Calculated properties

Q: What does transition-state theory on rev-vdW-DF2//r2SCAN+rVV10 (no better than guessing on published processes) give for the initial uptake of (tert-butyl)phosphine with no inhibitor on Cl-passivated Si₀.₅Ge₀.₅(100)-(2×1) surface, one Cl on each dimer atom, against amorphous SiO₂ with an OH density of 4.1 per nm² (at 10 Pa precursor) (remark: this method missed its lab check on sticking probabilities; first steps on ideal surfaces, not a film's selectivity; one patch of a glass that a learned potential made; the limits are for a further step that takes 1 s or no time; the slab has a lower form; this approach missed its lab check on selectivity; uptake on Cl-terminated SiGe may be too low; uptake on SiO2 may be too low)?
A: The lower limit of log10 of the uptake rate on Cl-terminated SiGe over that on SiO2 (400 °C) is 9.9, the lower limit of log10 of the uptake rate on Cl-terminated SiGe over that on SiO2 (500 °C) is 8.8, the lower limit of log10 of the uptake rate on Cl-terminated SiGe over that on SiO2 (600 °C) is 7.9, the upper limit of log10 of the uptake rate on Cl-terminated SiGe over that on SiO2 (400 °C) is 11.6, the upper limit of log10 of the uptake rate on Cl-terminated SiGe over that on SiO2 (500 °C) is 10.2 and the upper limit of log10 of the uptake rate on Cl-terminated SiGe over that on SiO2 (600 °C) is 9.2.